* NbCsS4 (C2/c, #15): r2SCAN+rVV10 hole mass parallel to the c-axis 0.97 m_e, hole effective mass along a 30 m_e
* Mn4ZnMgS8 (C2/m, #12): r²SCAN ħω_p 0.64 eV, √⟨v_F²⟩ 1.95 ×10⁵ m/s, product of electrical resistivity ρ and carrier mean free path λ 251 ×10⁻¹⁶ Ω m², smallest principal plasma frequency 0.26 eV, maximum Drude plasma frequency 0.81 eV, resistivity–mean free path product along the best axis 164 ×10⁻¹⁶ Ω m²
* AuCoRb2O4 (Amm2, #38): HSE06 largest sphere-integrated Co moment magnitude 1.69 Bohr magnetons
* Ta10FeBa4O30 (Imm2, #44): r2SCAN+U shifted to the HSE06 gap calculated absorption onset energy minus bandgap 1.38 eV, direct absorption onset at α = 10 μm⁻¹ 4.46 eV, α_dir(589 nm) 0.00 per μm, η_max of an ideal 0.5 μm thick solar cell (direct transitions only) 0.9 %